First-principles data

DFT-HSE06 run on bixbyite In2O3 (Ia-3), W on In's site next to Zn on In's site (remark: shallow levels aren't counted) finished: sole stable charge state q = 2 e
r2SCAN+rVV10 run on SO3 (P21/c), neutral O vacancy, site 4e at 0.29 0.2 0.44, O-rich finished: energy of formation = 1.77 eV
r2SCAN+rVV10 with HSE06 band edges run on AuBaLaS2Se (Cmcm), F(Se), Δμ at the growth limit of lowest defect ΔHf finished: defect formation energy with EF halfway between the VBM and CBM = 1.92 eV
r2SCAN+rVV10 run on AsCa4NTe (Cmcm), As_Te + Te_As antisite pair, charge: 0 finished: site-exchange energy for two neighboring atoms = -0.42 eV
DFT-r2SCAN run on Nb4Ni2N (Fd-3m), dilute Si solute (remark: it replaces Ni) finished: solution energy referenced to the solute chemical potential at saturation = 0.01 eV, relaxation volume ΔV_rel = 0.7 Å³ per solute atom
r2SCAN with HSE06 band edges run on Li2MgSi (P-43m), Al(Mg), Wyckoff 3c, x = 0, y = 0.5, z = 0.5, in the chemical potential limit that most favors the defect finished: defect formation energy of the +1 charge state for EF at the valence band edge = 0.07 eV, defect formation energy of the 0 charge state for EF at the valence band edge = 0.55 eV, defect formation energy of the -1 charge state for EF at the valence band edge = 1.32 eV
DFT-HSE06 run on Cu2O14Sr9Zn4 (C2/m), Al(Zn), site multiplicity 4, Wyckoff letter i, coordinates 0.39, 0, 0.8 finished: transition level (+1/−1) above Ev = 3.37 eV, transition level (+1/−1) below Ec = 0.27 eV
r2SCAN with HSE06 band edges run on YSc3Se6 (P21/m), Zr on Sc's site, site 2e at 0.71 0.25 0.98 finished: donor level (+1/0) above Ev = 1.14 eV, donor level (+1/0) below Ec = 0.03 eV
DFT-HSE06 run on GdGeKS4 (P21), (001) facet, outermost layer K, subsurface S, from the bulk band edges finished: electron affinity (EA) = 1.33 eV
DFT-r2SCAN run on O7TaY3 (Cmcm), (110) facet, outermost layer a half-occupied layer of O, subsurface 2 O and Y, from the bulk band edges finished: electron affinity (EA) = 2.18 eV
DFT-r2SCAN run on CuO8V3 (P-1), (10-2) facet, outermost layer O, subsurface O finished: local magnetic moment of the topmost V atoms = 0.03 Bohr magnetons, local magnetic moment of the topmost Cu atoms = 0.41 Bohr magnetons
r2SCAN+rVV10 run on CaLaN (P4/nmm) finished: monolayer strain on release from the crystal = 0.0 %, center-to-center distance between adjacent layers in the bulk = 10.30 Å, shortest distance between atoms in adjacent layers = 3.90 Å
r2SCAN+rVV10 with HSE06 band edges run on Cd2MgTe4Zn (I-4), H(i) finished: transition level (+1/−1) above Ev = 1.10 eV, transition level (+1/−1) below Ec = 1.04 eV
DFT-HSE06 run on alpha-PbO2-type germanium(IV) oxide (Pbcn), (021) facet, outermost layer O, subsurface O and Ge, from the bulk band edges finished: electron affinity (EA) = 5.66 eV
r2SCAN with HSE06 band edges run on CdSO4·H2O (P21/c), N(O), Wyckoff position 4e at (0.28, 0.1, 0.23) finished: number of unpaired electrons (q = +1) = 0.00, number of unpaired electrons (q = 0) = 1, number of unpaired electrons (q = -1) = 0.00
DFT-HSE06 run on Ga2CrMoO6 (C2/c), (110) surface, ending in O over Cr, from the bulk band edges finished: E_vac − E_VBM = 5.59 eV